When Ag on Zr's site in monoclinic ZrO2 (space group P21/c) (charge -2, spin 1/2, about C1 symmetry, nucleus: O with 2 Zr at 1.99 to 2.08 Å and 1 Ag at 2.07 Å, 2.07 Å from the atom with the most spin) is calculated with r²SCAN on HSE06 geometries, the ¹⁷O NQCC is -2.92 MHz and the local spin population from Voronoi analysis is 0.136 electrons. When an oxygen vacancy next to phosphorus replacing silicon in HfSiO4 (space group I41/amd, #141) (charge 0, spin 1/2, about Cs symmetry, nucleus: O with 1 Si at 1.63 Å and 2 Hf at 2.13 to 2.26 Å, 5.68 Å from the atom with the most spin) is calculated with r²SCAN on HSE06 geometries (remark: this charge is never the stable one), the ¹⁷O NQCC is -2.84 MHz and the local spin population from Voronoi analysis is 0.010 electrons.